formula	symmetry	functional	reflectance (450 nm) [%]	reflectance (550 nm) [%]	reflectance (633 nm) [%]	reflectance (650 nm) [%]
Ca$_4$As$_2$N	I4/mmm	r²SCAN	21	13	7	6
ZrAl$_8$C$_7$	R$\bar{3}$m	r²SCAN	31	31	30	31
CoAuSe2	P21/m	r²SCAN	38	46	46	45
Ba$_2$MgSn	Fm$\bar{3}$m	r²SCAN	60	65	54	53
Pd$_3$PtAl$_3$Ge	R3	r²SCAN	49	55	57	56
La$_3$Pt$_4$Zn$_7$	C2/m	r²SCAN	47	60	63	64
Ca$_3$Ga$_2$Ge$_3$	Cmcm	r²SCAN	47	46	43	43
CuRh2Se4	Fd-3m	r²SCAN	53	42	43	44
Y8SiBi3Te4	R-3m	r2SCAN+rVV10	32	36	35	34
RhSbO4	Cmmm	r²SCAN	22	22	22	22
SrPd$_7$Bi$_2$P$_2$	C2/m	r²SCAN	47	49	51	50
Ag$_5$Zn$_4$	I4/mmm	r²SCAN	64	75	82	84
ScAl2Ge	P4/mmm	r²SCAN	64	67	66	66
La$_2$MgCu$_4$Zn$_3$	P$\bar{4}$m2	r²SCAN	59	61	67	70
YbMnGe	P-62m	r²SCAN	47	49	48	48
Y4ScAg	P4/mmm	r²SCAN	49	48	49	49